- K2NiF4-type Ba₂ZrO₄, under 9 GPa: SOGGA (remark: without LO-TO splitting) highest Γ-point phonon frequency 608 cm⁻¹
- ScHfP2 (R-3m): DFT (r2SCAN) V/N 18.2 Å^3/atom
- intermetallic MgTaRu₂ (Fm3̄m): DFT (r2SCAN) elastic stiffness coefficient c44 94.30 GPa, Poisson's ratio from the Hill-averaged bulk and shear moduli 0.303, longitudinal acoustic velocity (polycrystalline average) 5.542 km s⁻¹, isotropic aggregate VS 2.944 km s⁻¹, Debye temperature from elastic wave velocities 396.5 K
- sodium cesium niobium oxide Na₂CsNbO₄ (I4̄2m): GAM static dielectric constant κ 7.0
- intermetallic BaIr (R3̄m): DFT-PBEsol (remark: doubtful) magnetic moment 0.19 μB per atom
- CGa₄Cl₆O (R3m): DFT (LDA) theoretical band-gap energy 2.44 eV
- potassium zinc chloride K₂ZnCl₄ (I4/mmm), fixed Rb₂ZnCl₄ cell: DFT-PBEsol lowest optical phonon frequency at Γ (imaginary shown as negative) 49.45 cm⁻¹
- Ga₃AlAs₂Sb₂ (R3m), uniaxially strained by -2% along [11̄00]: DFT-PBEsol V/N 25.5 Å^3/atom